single Ta dopant replacing a host atom 2.5 Å under the Mo(111) surface | RPBE on rescaled rev-vdW-DF2 geometries (remark: the same calculation in rev-vdW-DF2 missed its lab check on pure metals) | substitutional energy of Ta at the Mo site (μ_Ta and μ_Mo from the pure solids) -0.30 eV | segregation energy relative to the equivalent site 5.2 Å below the surface (negative if this site is favored) 0.06 eV
Zr in place of one Si atom 1.5 Å below the Si-terminated IrSi(011) surface, axes b < a < c | r2SCAN+rVV10 on rescaled rev-vdW-DF2 geometries (remark: the same calculation in rev-vdW-DF2 missed its lab check on pure metals; a whole plane shifted sideways, so it may depend on the slab's size) | substitutional energy of Zr at the Si site (μ_Zr and μ_Si from the pure solids) 0.74 eV
Ir in place of one Zr atom 4.3 Å below the Si-terminated ZrSi2(021) surface, axes c < a < b | rev-vdW-DF2 (remark: this method missed its lab check on pure metals) | substitutional energy of Ir at the Zr site (μ_Ir and μ_Zr from the pure solids) 2.95 eV | segregation energy relative to the equivalent site 4.6 Å below the surface (negative if this site is favored) 0.11 eV
single Br_Si substitution 5.1 Å below the Si-terminated (021) surface of C49-TiSi2, axes a < c < b | RPBE on rescaled rev-vdW-DF2 geometries (remark: the same calculation in rev-vdW-DF2 missed its lab check on pure metals; the real surface would probably be partly covered by its own adatoms) | substitution energy of Br for Si (Br referenced to gas-phase HBr minus ½ H2, Si to solid Si) 3.30 eV